{"formula": "InGa6AlN8", "sg": "Pm", "case": "-1% biaxial strain in the (010) plane", "xc": "GGA-PBEsol", "lattice parameter along the a axis [Å]": 5.173, "lattice parameter b [Å]": 3.233, "length of lattice vector c [Å]": 11.06, "mass per unit volume [g/cm^3]": 6.032, "nearest-neighbor distance averaged over all atoms [Å]": 1.932, "minimum first-shell distance around In [Å]": 2.083}
{"formula": "NbTaN", "sg": "P4/nmm, #129", "case": "[110] axis strained uniaxially by -0.8%", "xc": "GGA-PBEsol", "lattice parameter along the a axis [Å]": 3.113, "length of lattice vector c [Å]": 7.933, "mass per unit volume [g/cm^3]": 12.44, "nearest-neighbor distance averaged over all atoms [Å]": 2.207, "minimum first-shell distance around N [Å]": 2.205, "largest N–ligand distance in the first coordination shell [Å]": 2.232}
{"formula": "ordered Mo0.5W0.5AlN2", "sg": "P3m1, #156", "case": "[0001] axis strained uniaxially by -0.75%", "xc": "GGA-PBEsol", "lattice parameter along the a axis [Å]": 2.985, "length of lattice vector c [Å]": 22.83, "mass per unit volume [g/cm^3]": 7.351, "nearest-neighbor distance averaged over all atoms [Å]": 1.894, "minimum first-shell distance around Al [Å]": 1.837, "largest Al–ligand distance in the first coordination shell [Å]": 1.881}
{"formula": "CdPbSSe", "sg": "R3m, #160", "case": "(0001) biaxial strain, ε = +1.5%", "xc": "r²SCAN+rVV10", "lattice parameter along the a axis [Å]": 4.078, "length of lattice vector c [Å]": 20.76, "mass per unit volume [g/cm^3]": 7.176, "nearest-neighbor distance averaged over all atoms [Å]": 2.836, "minimum first-shell distance around Pb [Å]": 3.027, "largest Pb–ligand distance in the first coordination shell [Å]": 3.070}